At the DFT (r2SCAN) level, As2Be2Mg (P-3m1) shows a shear modulus of 53 GPa and a Young's modulus of 130 GPa.